1. Mg4LiAg2 (space group R-3m): HSEsol+SOC electronic density of states near the Fermi level (within about 0.2 eV) 0.331 states/eV per atom
2. Ti2ZnGe (space group I4/mmm): HSE12 electronic density of states near the Fermi level (within about 0.2 eV) 0.403 states/eV per atom, ⟨vF⟩ 5.699 10⁵ m/s
3. HfCuSi₂ (space group P4/nmm), -1.2% biaxial strain in the (001) plane: hybrid DFT (HSE06) electronic density of states near the Fermi level (within about 0.2 eV) 0.308 states/eV per atom, ΔE vs. the undeformed cell 3.773 meV per atom, mean biaxial stress (tension positive) -3.166 GPa
4. rock-salt HfN (space group Fm3̄m), -1.2% uniaxial strain along [111]: LAK electronic density of states near the Fermi level (within about 0.2 eV) 0.295 states/eV per atom, ⟨vF⟩ 11.01 10⁵ m/s
5. MgScZr (space group I4mm): DFT (r2SCAN) electronic density of states near the Fermi level (within about 0.2 eV) 0.783 states/eV per atom, ⟨vF⟩ 2.668 10⁵ m/s, unscreened plasma energy averaged over polarisation directions 2.761 eV, ab-plane unscreened plasma frequency 3.092 eV, ωp ∥ c 1.936 eV, direction-averaged ρλ 21.84 10⁻¹⁶ Ω m²
6. Sc₂SiTe (space group R3̄m), -1% biaxial strain in the (10-10) plane: AM05 electronic density of states near the Fermi level (within about 0.2 eV) 0.218 states/eV per atom, ⟨vF⟩ 5.745 10⁵ m/s, ΔE vs. the undeformed cell 1.722 meV per atom, mean biaxial stress (tension positive) -1.263 GPa
7. CaLiAs (space group I4/mmm): DFT-PBEsol electronic density of states near the Fermi level (within about 0.2 eV) 0.192 states/eV per atom
8. Si₅C (space group P3m1), on the lattice of Ge5C: DFT (LDA) electronic density of states near the Fermi level (within about 0.2 eV) 0.053 states/eV per atom
9. RhNiAl₂ (space group Pmma): vdW-DF3-opt1 electronic density of states near the Fermi level (within about 0.2 eV) 0.413 states/eV per atom
10. CoNiB₂ (space group Amm2): hybrid DFT (HSE06) electronic density of states near the Fermi level (within about 0.2 eV) 0.322 states/eV per atom, ⟨vF⟩ 5.098 10⁵ m/s, polycrystalline shear modulus in the Voigt-Reuss-Hill approximation 149.8 GPa, Young's modulus (Voigt–Reuss–Hill average) 386.8 GPa, Poisson's ratio (Voigt–Reuss–Hill average) 0.291, longitudinal sound velocity vl (polycrystalline) 8.203 km/s
11. BaAgGa₆ (space group P4/mmm): DFT (r2SCAN) electronic density of states near the Fermi level (within about 0.2 eV) 0.266 states/eV per atom
12. Zr₂Zn₃Si (space group Pmm2), on the lattice of Zr2Zn3Ga: SG4 electronic density of states near the Fermi level (within about 0.2 eV) 0.429 states/eV per atom
13. Cu₃Pt (space group R3̄m), on the lattice of Cu3Ni: optB86b-vdW electronic density of states near the Fermi level (within about 0.2 eV) 0.371 states/eV per atom, ⟨vF⟩ 7.552 10⁵ m/s
14. Sn2PbSi (space group I-42d), +2% uniaxial strain along [110]: DFT (LDA) electronic density of states near the Fermi level (within about 0.2 eV) 0.105 states/eV per atom
15. InMnP (space group P4/nmm), on the lattice of MgMnP: SOGGA electronic density of states near the Fermi level (within about 0.2 eV) 0.920 states/eV per atom, DOS spin polarization near EF -50.04 %, largest atomic spin magnetic moment 0.566 μB
16. WAg₂Cu (space group P4/mmm): hybrid DFT (HSE06) (remark: doubtful) electronic density of states near the Fermi level (within about 0.2 eV) 0.396 states/eV per atom, ⟨vF⟩ 5.559 10⁵ m/s